Calculated properties

Rb3BAs2 (space group C2/c), at 3 GPa
functional: GGA-PBEsol
calculated band gap: 1.7 eV

RbNaZnF6 (space group P312)
functional: PET-MAD-S 1.6 (machine-learned potential)
volume: 18 Å³ per atom